DFT results

Formula & Symmetry & Method & Result \\
\hline
UIr & I2$_1$3, No. 199 & r²SCAN & incompressibility 222 GPa \\
SrMn$_3$O$_6$ & P-31m, No. 162 & r²SCAN & net magnetic moment μ 0.00 μB per atom \\